Calculated properties

When the yttrium–titanium complex (YAl–TiAl) in w-AlN (charge 0, spin 1/2, about Cs symmetry, nucleus: Al with 4 N at 1.87 to 1.90 Å, 3.17 Å from the atom with the most spin, mean of 2 alike) is calculated with r2SCAN on HSE06 geometries (remark: the isotropic part lacks core polarization), the isotropic ²⁷Al HFCC is 16.1 MHz and the b(²⁷Al) = (A∥ − A_iso)/2 is 1.17 MHz.